## CeO2 in Fm-3m, fluorite-type structure, in tension along [111], other stresses relaxed
r2SCAN results
lateral strain in the [1-10] direction at 15% elongation: -3.8 %
lateral strain in the [1-10] direction at 17.5% elongation: -4.1 %
lateral strain in the [1-10] direction at 20% elongation: -4.4 %

## gas-phase reaction In(NEt2)3 + NH3 → In(NH2)(NEt2)2 + HNEt2
ωB97M-V//PBE0-D3(BJ) results
remark: not checked against measurements
enthalpy change of the reaction at 298 K: -0.8 kJ/mol
ΔG_r at 298 K and 1 bar: -15 kJ/mol
ΔG_r at 500 K and 1 bar: -26 kJ/mol
ΔG_r at 700 K and 1 bar: -38 kJ/mol